Calculated properties

When the (010) face of orthorhombic SrHN (Cmcm) (12.6 Å thin film) is calculated with HSE06, the calculated band gap is 1.6 eV.

We ran HSE12s on orthorhombic Au5Cu (Cmmm) and found that its calculated band gap is 0.0 eV.

We ran r²SCAN on HfTi3V2Si4Ge2 (Pmm2) and found that its calculated band gap is 0.0 eV.

We ran r²SCAN+D3(BJ)-ATM on LaAsS (Pnma) and found that its calculated band gap is 0.0 eV.

When tetragonal LuCu2O4 (I41/a) is calculated with HSE06, the calculated band gap is 0.0 eV.

We ran HSE06 on a (010)-oriented film of OsTe2 (osmium ditelluride) (around 13 angstroms thick, outermost tellurium swapped out for selenium) and found that its calculated band gap is 0.8 eV.

When the (100) face of tetragonal RuCo2CuAl4 (I4/mmm) (3.9 Å thin film) is calculated with HSE03, the calculated band gap is 0.0 eV.

When tetragonal Y2IrIn (P4/mmm) is calculated with r²SCAN, the calculated band gap is 0.0 eV.

When monoclinic BaAgF6 (C2/m) is calculated with HSE06, the calculated band gap is 0.0 eV.

When a (100)-oriented film of LaIr2Al2 (thickness ≈ 8 Å, indices referred to the ordered cell, Cd substituted for the outermost Al) is calculated with HISS, the calculated band gap is 0.0 eV.

We ran LDA on the (110) surface of SrCaMgP2 (Cmc21) (8.2 Å film) and found that its calculated band gap is 0.9 eV.

When the (110) face of orthorhombic V2AuS4 (Imm2) (9.2 Å thin film) is calculated with HSE06, the calculated band gap is 0.0 eV.

We ran HSE06 on monoclinic Pt4Ag (C2/m) and found that its calculated band gap is 0.0 eV.

When tetragonal SrCa2Ga2 (I4/mmm) is calculated with LDA, the calculated band gap is 0.0 eV.

When the (110) face of orthorhombic YbBr2 (ytterbium(II) bromide) (Pbcn) (10.1 Å thin film) is calculated with HSE12s, the calculated band gap is 4.1 eV.

We ran mBEEF on tetragonal Co2NiAl (I-4m2) and found that its calculated band gap is 0.0 eV.

We ran HSE06 on the (100) face of monoclinic RuCoNi (C2/m) (15.7 Å thin film) and found that its calculated band gap is 0.0 eV.

We ran evGW0@PBEsol on triclinic Ag4B4TeSSe6 (P1) and found that its calculated band gap is 2.2 eV.

When the (110) surface of Ti3FeRh2 (P4/mmm) (6.2 Å film) is calculated with PBEsol, the calculated band gap is 0.0 eV.

When a (11-20)-oriented film of YbHg2 (around 10 angstroms thick, outermost mercury swapped out for silver) is calculated with HSE06, the calculated band gap is 0.0 eV.

When the (100) face of orthorhombic ZrMoSi (Pnma) (6.9 Å thin film) is calculated with PBEsol, the calculated band gap is 0.0 eV.

When the (100) face of orthorhombic MgCd2SSe2 (Cmc21) (6.3 Å thin film) is calculated with r²SCAN+D4, the calculated band gap is 2.6 eV.

When CsPtF6 (R-3m) is calculated with HSE06, the calculated band gap is 0.0 eV.

When the (11-20) surface of SrCa2N2 (P-3m1) (7.9 Å film) is calculated with PBEsol, the calculated band gap is 0.6 eV.

We ran PBEsol on the (101) face of tetragonal RuCuAl4 (P4/mmm) (6.7 Å thin film) and found that its calculated band gap is 0.0 eV.

When the (010) face of orthorhombic In2Te (Cmcm) (12.9 Å thin film) is calculated with r²SCAN+SOC, the calculated band gap is 0.0 eV.

We ran HSE06 on a (100)-oriented film of Ta2NbAl2 (thickness ≈ 14 Å, indices referred to the ordered cell, Zn substituted for the outermost Al) and found that its calculated band gap is 0.0 eV.

When a two-dimensional structure of monoclinic WMo2S5Te (Cm) (1 layer thick) is calculated with HSE06+D3(BJ), the calculated band gap is 2.0 eV.

When tetragonal TiNiAl2 (P4/mmm) is calculated with HSE06, the calculated band gap is 0.0 eV.

We ran HSE06 on orthorhombic K4Cu2SbBi (Amm2) and found that its calculated band gap is 1.4 eV.

We ran HSE06 on a (11-20) film of CdInSbSe (about 9 Å thick (on the ordered crystal's own axes), with P for the outermost Sb) and found that its calculated band gap is 1.7 eV.

When the (010) surface of Zr2CrN3 (Immm) (4.5 Å film) is calculated with HSE06, the calculated band gap is 0.0 eV.